Simulation summary

HSE06 gives Pb4CdSe2Te3 (space group R3m) a calculated minimum direct band gap of 1.115 eV.
r2SCAN predicts that Ba2LaNbO6 (space group C2/m) (-1% uniaxial strain along [010]) has a maximum first-shell bond length around niobium of 2.008 Å and an average lateral strain of 0.291 %.
r2SCAN gives YBiS3 (space group P2_1/m) a ΔEf of -1.4 eV per atom.
PET-OMAD-S (machine-learned potential) predicts that CSi7 (space group Amm2) has a cell volume per atom of 17 Å³ per atom.
LDA predicts that YMoO3 (space group Pnma) (remark: not the ground state) has a magnetization M of 0.2 Bohr magnetons per atom.
PET-MAD-S 1.6 (machine-learned potential) predicts that Ti2GaC (space group R3m) has a single-crystal elastic constant C44 of 90.68 GPa, a ν_VRH of 0.214, a polycrystalline longitudinal sound velocity of 6.985 km s⁻¹, a polycrystalline shear wave velocity of 4.215 km s⁻¹ and a Debye temperature derived from elastic moduli of 580.6 K.
rigid-ion Morse (force field) predicts that ordered Sr0.5Ca0.5O (space group R-3m) has a compression modulus of 95 GPa.
RPA@r2SCAN gives ordered In0.25Al0.75P (space group I-42m) a ΔEf of -0.7 eV per atom.